DFT results

At the r²SCAN level, SnAlSc [Cmcm] shows a volume per atom of 21.2 A^3/atom.